RPBE//rev-vdW-DF2 predicts that the reaction CH3OH* → CH3* + OH* on Ir(211) precovered with 1.6 (MeCp) per nm² (periodic surface cell of 1.82 square nanometres) (remark: not checked against measurements) has a reaction energy for separately adsorbed reactants and products of -1.08 eV.